Simulation summary

Calculations on the transition state for gas-phase ligand exchange between RhCl₃ and GeH₄ to give RhHCl₂ and GeH₃Cl (along the triplet reaction path) with ωB97X-D3(BJ) yield a magnitude of ν_imag of 115 cm^-1, a r_Rh–Ge (extra reactant–reactant bond) of 2.64 Å, a MBO(Rh–Ge) for the additional bond between reactants 1 and 2 of 0.40, a sum of Hirshfeld charges on the atoms of the first reactant of -0.22 e and an α minus β electron population on the first reactant's atoms of 2.03.
With rev-vdW-DF2, we obtain for an ordered monolayer of the thiol C2H6S (R-SH → RS* + H*, R = ethyl, H* on a surface anion) on clean (101̄0) facet of GaN (2-molecule cell, 2.43 molecules/nm²) (remark: this kind of calculation missed its lab check) a ML thickness (top atom of uncoated substrate to top atom of film, leaving out H) of 3.3 Å.